{"formula": "SiH2Cl2 adsorbed on the Ni/Si-terminated (111) surface of NiSi precovered with Ni at 7.8 nm⁻²", "case": "simulation cell of 1.16 nm² in the surface plane", "xc": "rev-vdW-DF2", "remark": "a pose with a barely broken bond is lower; an adsorbed state may be short-lived; it may split as it lands", "net QTAIM charge on the adsorbate [e]": -0.13, "change in surface work function after adsorption [eV]": 0.23, "highest-frequency harmonic mode of the adsorbate [cm^-1]": 1716}
{"formula": "rutile TiO2", "sg": "P4_2/mnm", "case": "Co(Ti), net magnetization 4 μB (q = -1), 3 μB (q = -2)", "xc": "HISS + one-dimensional multiphonon theory with HSE06 coupling", "remark": "the spin is unsure; depends on the cell's size; the host also self-traps holes; other routes probably dominate; depends on where the coupling is taken; such values missed their lab check badly, and real capture can be far faster", "direct multiphonon hole capture cross-section at 300 K, charge state -2 [cm²]": 8.9e-20}
{"formula": "reaction Zr(MeCp)2* → Zr(MeCp)* + (MeCp)* on Al-terminated D023-ZrAl3(110)", "xc": "harmonic transition-state theory on RPBE//rev-vdW-DF2", "log10 k_fwd (s⁻¹) at 200 °C": 6.6, "log10 k_fwd (s⁻¹) at 300 °C": 7.7, "log10 k_fwd (s⁻¹) at 400 °C": 8.5, "log10 of the reverse rate coefficient in s⁻¹ per surface site at 300 °C, for unit coverages of the reacting species": 0.1}
{"formula": "Ti2AlC", "sg": "P6_3/mmc", "case": "MAX structure, stretched along [2-1-10] with every other stress component held at zero", "xc": "RPBE", "true tensile stress at 1% strain [GPa]": 2.64, "true tensile stress at 2.5% strain [GPa]": 6.33, "true tensile stress at 5% strain [GPa]": 11.8, "true tensile stress at 7.5% strain [GPa]": 16.6, "true tensile stress at 10% strain [GPa]": 20.6, "true tensile stress at 12.5% strain [GPa]": 24.0}
{"formula": "gas-phase dissociation CuCl(NCMe)⁻ (rearranged) → CuCl⁻ + MeCN", "case": "NCMe: acetonitrile", "xc": "ωB97M-V//ωB97X-D3(BJ)", "remark": "not checked against measurements; the ion may have a lower form", "energy of dissociation at 0 K [eV]": 0.89}
{"formula": "RhAl", "sg": "Pm-3m", "case": "vanadium atom occupying an Al lattice site, element-rich limits at μi = μi(pure element) or where a vacancy formation energy reaches zero, other compounds neglected", "xc": "DFT-r2SCAN", "remark": "not checked against measurements", "defect formation energy of dissolved V, Rh-rich chemical potentials, bulk V reference [eV]": -0.45, "defect formation energy of dissolved V, Al-rich chemical potentials, bulk V reference [eV]": 1.34}
{"formula": "reaction [Ru(NO3)2(H2O)4]⁺(aq) ⇌ [Ru(NO3)2(OH)(H2O)3](aq) + H⁺(aq)", "case": "ligand, in any protonation state: nitrate", "xc": "PBE0-D3(BJ)/SMD//B3LYP-D4 with no outer waters and a literature proton hydration energy", "remark": "the same calculation in ωB97M-V/SMD missed its lab check; the method's mean absolute error on like measurements is 4.1 log units", "acid ionization constant (pK_a) at 25 °C": -1.1}
{"formula": "surface step CH3OH* + Cl* → CH3O* + HCl* on an Mo(321) slab carrying 7.2 preadsorbed Cl atoms per nm²", "case": "simulation cell of 1.11 nm² in the surface plane", "xc": "optB88-vdW//rev-vdW-DF2", "remark": "not checked against measurements", "ΔE_rxn (species adsorbed separately) [eV]": 0.80}
{"formula": "S/Cu(110) at a coverage of 2.8 atoms/nm²", "case": "recoil ejection of S from the surface, outermost S atom with 5 S-Cu bonds to the surface, recoil along the outward surface normal, 0.72 nm² cell, 0 K", "xc": "DFT-r2SCAN", "remark": "this method missed its lab check on differences between elements' cohesive energies", "single-point removal energy of neutral S with no geometry optimization [eV]": 5.19}
{"formula": "gas-phase abstraction Sc(MeCp)3 + OH → Sc(cyclo[C(CH2)CHCHCHCH])(MeCp)2 + H2O", "xc": "ωB97X-D3(BJ)", "298 K reaction entropy at 1 bar [J/(mol K)]": 6.4, "zero-point vibrational energy contribution to the heat of reaction [kJ/mol]": -0.3}
{"formula": "NO adsorbed on CH2CHCH2-precovered Ir(111) with 2.9 CH2CHCH2 per nm²", "case": "simulation cell of 1.03 nm² in the surface plane", "xc": "r2SCAN+rVV10//rev-vdW-DF2", "remark": "the same calculation in rev-vdW-DF2 missed its lab check on clean surfaces", "E_ads (negative if bound) [eV]": -2.39, "change in adsorption energy relative to the clean surface (positive = weaker binding) [eV]": -0.13}
{"formula": "hexagonal La2O3 with a bare (0001) surface", "case": "O atom (bonded to H and C, and to La of the surface; donating an H bond to O) of intact adsorbed acetylacetone (enol), at a coverage of 0.83/nm²", "xc": "r2SCAN ΔSCF on r2SCAN+rVV10 geometries", "remark": "not checked against measurements; at best metastable, as a reacted form is lower; a little less sure, as it converged slowly", "O 1s CLS relative to the O bonded to H and C in gas-phase acetylacetone (Hacac) [eV]": -2.01, "final-state (screening) part of the O 1s shift (relative to O bonded to H and C in gaseous Hacac) [eV]": -1.20}
{"formula": "pristine Ru(0001)", "case": "band of the skeletal bend at N bonded to two C and two Ru (mixed with the rock of CH3 bonded to N; symmetric Ru-N stretch of N bonded to two C and two Ru; the higher in wavenumber of 2 such; one mode per cell) at the reacting site after the step SiMe3* → SiMe2* + Me* (earlier: SiMe3(NMe2) dissociates at its bond to NMe2), lateral cell size 1.0 nm²", "xc": "r2SCAN+rVV10", "remark": "such values missed their lab check in r2SCAN+rVV10; the product may have lower forms", "harm. freq. [cm^-1]": 519, "harmonic frequency with H replaced by D [cm^-1]": 442}
{"formula": "H-decorated V_N near the interface between Si3N4 and the polar GaN surfaces", "case": "distance from interface 1 3.9 Å, within GaN, (0001) Ga-face in contact with Si3N4", "xc": "DFT-r2SCAN", "remark": "one site in one model; shallow levels aren't counted; the passivant doesn't stay bonded at the defect", "energetically favoured charge state with EF at the top of the GaN valence band [e]": 2, "stable charge state at the CBM of GaN [e]": 0.00}
{"formula": "orthorhombic (Pca2_1) Hf0.5Zr0.5O2(001) ferroelectric capacitor with C-terminated TiC(111) electrodes at zero bias", "case": "8 cation planes thick, ordered alloy, rock-salt TiC strained to fit the film, single domain, polarization counted from cubic fluorite", "xc": "LDA on r2SCAN+rVV10 geometries", "remark": "not checked against measurements; an electrode reconstructed; an interface reacted", "through-thickness electric field in the film (positive along P, negative against it) [MV/cm]": 2.7}
{"formula": "amorphous 1:3:2 indium-gallium-zinc oxide", "case": "Ga atom (bonded to 4 O; 3.47 Å from the defect) at an O vacancy (charge 0; the missing O was bonded to 2 In and 1 Ga; nearest metals In at 1.3 Å, In at 1.8 Å, Ga at 2.9 Å, Zn at 3.3 Å and Zn at 3.5 Å)", "xc": "DFT-r2SCAN", "remark": "such values missed their lab check; a learned potential made the glass", "⁷¹Ga quadrupole coupling C_Q (eQV_zz/h) [MHz]": 9.6, "ηQ": 0.35}
{"formula": "clean (110) face of InAs", "case": "reaction Sn (adatom) + In (top layer) → Sn (top layer) + In (adatom) (incorporation of an adatom), 1.57 nm² slab cell", "xc": "RPBE//r2SCAN+rVV10", "remark": "not checked against measurements", "ΔE_inc (negative if favourable) [eV]": -0.63}
{"formula": "initially clean W(110) after adsorption of 10.6 S atoms per nm²", "case": "reaction 1/2 S2(g) → S(surface), lateral cell area of 0.85 nm²", "xc": "RPBE//r2SCAN+rVV10", "remark": "r2SCAN+rVV10 missed its lab check", "mean energy change of the reaction on going from zero to this coverage [eV]": -2.59, "ΔEr averaged over the coverage interval starting at 7.1 nm⁻² and ending at this coverage [eV]": -1.44}
{"formula": "reaction Ru(chd)(CO)3* → Ru(chd)(CO)2* + CO* on Al-terminated RuAl(100) precovered with 22.3 Ru per nm²", "case": "1.61 nm² cell, chd: 1,3-cyclohexadiene", "xc": "harmonic transition-state theory on r2SCAN+rVV10//rev-vdW-DF2", "remark": "the same calculation in rev-vdW-DF2 missed its lab check on clean surfaces' barriers; the surface itself rearranges; may include the slab's own magnetism; the layer rearranges into a higher form than its reference, and a lower one may exist; an adsorbate's ring lies on the surface, and has nearly left its metal; it may split as it lands; the barrier may be too high, as the path starts above the reactants' lowest state; the search may have missed a lower arrangement of the layer; may be too fast, as any rise to the separated fragments isn't counted", "log10 k_fwd (s⁻¹) at 200 °C": 8.3, "log10 k_fwd (s⁻¹) at 300 °C": 9.2, "log10 k_fwd (s⁻¹) at 400 °C": 9.8}
{"formula": "cubic ZnS (F-43m) with I on 1.56% of the S sites (4.0×10²⁰ cm⁻³)", "case": "periodic array of neutral dopants, at the undoped r2SCAN lattice, no spin-orbit coupling", "xc": "TASK on r2SCAN geometries", "remark": "not checked against measurements", "Fermi level position above the CBM (pristine host, same electron density, compensating jellium) [eV]": 0.641}
{"formula": "Ru at the Rh(111)/TaN(0001) coincidence interface with N-terminated WC-type TaN", "case": "area per solute 1.00 nm², supercell with 16:13 surface cells, rotation angle 13.9°, in-plane strains in TaN of 1.5% and 1.5%", "xc": "RPBE", "remark": "not checked against measurements; an idealized interface, with no sites tried inside the TaN", "lowest segregation energy, referenced to a substitutional site in bulk Rh (negative values favour segregation) [eV]": -0.09}
{"formula": "a-InGaZnO4 (6.9 OH/nm²)", "case": "band of the O-H stretch of weakly hydrogen-bonded OH bonded to Ga (one mode per cell) at the reacting site after the step O-H* + AlMe3 → O-AlMe2* + CH4, lateral cell size 1.2 nm²", "xc": "rev-vdW-DF2", "remark": "one small patch, and a learned potential made the glass; the product may have lower forms", "average interatomic distance in the bonds that stretch [Å]": 0.975}
{"formula": "Ta", "sg": "Im-3m", "case": "randomly distributed substitutional Sb on Ta sites, defect-to-lattice-site ratio 12.0:100", "xc": "DFT-PBEsol", "minimum Sb–Sb nearest-neighbor distance [Å]": 2.97, "minimum interatomic distance r_min for Sb-Ta pairs [Å]": 2.74, "minimum Ta–Ta nearest-neighbor distance [Å]": 2.69}
{"formula": "polar orthorhombic ZrO2 (S.G. 29, Pca21), 3.12% O site vacancies, uncompensated", "case": "Zr32O62 supercell of a (001) film at 0% biaxial strain, uniform switching path through the tetragonal structure", "xc": "r2SCAN+rVV10", "mean anion shift relative to the cation sublattice [Å]": 0.614, "path-averaged effective charge of an anion [e]": -1.98}
{"formula": "alpha-Al2O3", "case": "H(i)-La(Al), defect charge of +1", "xc": "DFT-r2SCAN", "Bader charge of one Al atom 2.8 Å from the defect center [e]": 2.51, "O Bader charge averaged over 2 atoms of the type with the lower signed value among 2 types 2.8 Å from the defect center [e]": -1.67, "Bader charge on a single O atom at 2.8 Å from the defect centre, the higher of 2 distinct values there [e]": -1.57, "Bader charge of one O atom 3.3 Å from the defect center [e]": -1.67, "q_Bader(O) for one atom 3.5 Å from the defect center (lower of 2 distinct values at this distance) [e]": -1.67, "Bader charge on a single O atom at 3.5 Å from the defect centre, the higher of 2 distinct values there [e]": -1.57}
{"formula": "gas-phase ion-pair formation e⁻ + GaCl(NMe2)2 → GaCl(NMe2)⁻ + NMe2⁺ (rearranged) + e⁻", "xc": "r2SCAN-D4//ωB97X-D3(BJ)", "remark": "not checked against measurements", "reaction threshold energy from thermochemistry at 0 K [eV]": 6.54}
{"formula": "ordered inverse spinel Zn2SnO4", "sg": "P4_122", "case": "Ru(Sn)", "xc": "DD-RSH-CAM", "nearest-neighbour distance dNN of Ru (neighbour: O), charge -1 [Å]": 2.02, "distance of the Ru atom from the lattice site, charge -1 [Å]": 0.04}
{"formula": "amorphous GeSe", "case": "one N2 molecule, at one cell's bottleneck, in a ring of 9 Ge and 6 Se atoms, centred 2.09 Å from the nearest atom of the undisturbed glass, closest contact N to Ge 2.50 Å", "xc": "transition-state theory on r2SCAN+rVV10", "remark": "not checked against measurements; a learned potential made the glass; a lower path may be missing; the top is approximate, as no saddle converged; uncertain by an order of magnitude or more; a real film may be far more permeable", "log10 of that cell's dilute-gas permeability in mol/(m s Pa) at 25 °C": -46.2, "log10 of that cell's dilute-gas permeability in mol/(m s Pa) at 200 °C": -34.8, "log10 of that cell's dilute-gas permeability in mol/(m s Pa) at 400 °C": -28.9}
{"formula": "amorphous In-Ga mixed oxide with a molar In-to-Ga ratio of 3:1", "case": "O atom (bonded to 3 In and 1 Ga; 2.57 Å from the defect) at an O vacancy (charge +2; the missing O was bonded to 2 In and 2 Ga; nearest metals Ga at 2.0 Å, Ga at 2.1 Å, In at 2.6 Å, In at 2.7 Å and In at 3.6 Å)", "xc": "HSE06 on r2SCAN geometries", "remark": "such values missed their lab check; a learned potential made the glass", "C_Q(¹⁷O) [MHz]": -2.57}
{"formula": "amorphous 3:1:1 indium-gallium-zinc oxide", "case": "O atom (bonded to 3 In and 1 Zn; 2.51 Å from the defect) at an O vacancy holding one H (charge -1; as H on metal; the missing O was bonded to 3 In and 1 Zn; nearest metals In at 2.0 Å, Zn at 2.2 Å, In at 2.3 Å, In at 2.3 Å and Ga at 3.0 Å)", "xc": "DFT-r2SCAN", "remark": "not checked against measurements; a learned potential made the glass; it may ionize in a larger cell; metals trap two of the electrons, and in HSE06 such forms are almost never as stable as charge +1; includes a lasting rearrangement of the glass; without the cell's charged background, about 0.2 eV higher per unit of positive charge; with the core hole its sign may differ", "initial-state O 1s binding energy relative to the average for oxygen in the defect-free film [eV]": 0.05, "defect-induced initial-state shift in the O 1s binding energy of the same atom [eV]": -0.10}
{"formula": "low-cristobalite SiO2(101) carrying 4.9 single (Q³) SiOH groups per 100 Å²", "case": "reaction O-SiH(NMe2)2* + H2O → O-Si(NMe2)2(OH)* + H2 (co-reactant's ligand exchange; following O-H* + SiH(NMe2)3 → O-SiH(NMe2)2* + HNMe2; the grafted Si is bonded to one O of the surface), periodic cell with a 1.63 nm² cross section", "xc": "HSE06-D3(BJ)//r2SCAN+rVV10 with a CCSD(T) cluster correction", "remark": "r2SCAN+rVV10 missed its lab check on barriers; a higher saddle may lie on the way", "activation energy from the adsorbed state [eV]": 2.02, "saddle-point energy relative to the reactant asymptote [eV]": 1.34, "activation barrier for the reverse reaction, starting from the adsorbed products [eV]": 1.98}
{"formula": "amorphous In-Ga-Zn oxide (In:Ga:Zn = 10:1:1)", "case": "O atom (bonded to 2 In, 1 Ga and 1 Zn at 1.87 to 2.55 Å), defect-free, quenched sample 7", "xc": "LAK on r2SCAN geometries", "remark": "such values missed their lab check; a learned potential made the glass", "C_Q(¹⁷O) [MHz]": -1.46}